Computed values

Crystal & Space group & Theory & Result \\
\hline
WRu₂ & C2/m & DFT (r2SCAN) & volume 14.3 Å3/atom \\
KRaPS₄ & Pnma & r²SCAN+rVV10 & NN P–S separation 2.04 angstrom; NN Ra–S separation 3.20 angstrom; NN K–S separation 3.41 angstrom \\
NbRu₂Ir & P4/mmm & DFT (r2SCAN) & lightness (L*) 82; a* 0.00; CIE 1976 b* coordinate -6; chroma C* 6 \\
AgTa(AsO4)2 & P-3m1 & DFT (r2SCAN) & 4d orbital population per Ag atom (occupied states) 10; Ag 4d-band center vs. VBM (occupied states) -0.73 eV; 5d orbital population per Ta atom (occupied states) 2.4; Ta 5d-band center vs. VBM (occupied states) -4.97 eV; 4s orbital population per As atom (occupied states) 0.5; As 4s-band center vs. VBM (occupied states) -9.16 eV \\
Pd4Au5Ga & C2/m & DFT (r2SCAN) & E_form -0.23 eV per atom \\
BiIrTe & P21/c & r²SCAN+rVV10 & bare Drude plasma energy 1.61 eV; smallest eigenvalue of the unscreened plasma frequency tensor 1.32 eV; lowest plasmon energy 18.70 eV; total solar absorptance of an opaque surface 51 %; visible light transmittance of a 10 nm film 18 %; hyperbolic window width 0.00 eV \\
CoRh2Te6 & C2/m & r²SCAN+rVV10 & E_form -0.35 eV per atom \\
SrMnAs₂ & P4/nmm & DFT (r2SCAN) & relative change in magnetic moment per unit volumetric strain, (dM/M)/(dV/V) 0.43; bulk modulus of elasticity 51.5 GPa \\
V4NiPt5 & P4/mmm & DFT (r2SCAN) & average QTAIM charge of V 1.14 e; average QTAIM charge of Ni 0.31 e; average QTAIM charge of Pt -0.97 e \\
Pa(SO₄)₃ & P6₃/m & DFT (r2SCAN) & magnetisation μ0M 0.054 T; spin polarization at EF -100 % \\
Zn2MnSbO6 & P21/m & r²SCAN+U & volume 10.4 Å3/atom \\
C₁₁H₈ClN₅O₇ & P1̄ & r²SCAN+rVV10 & volume 10.1 Å3/atom \\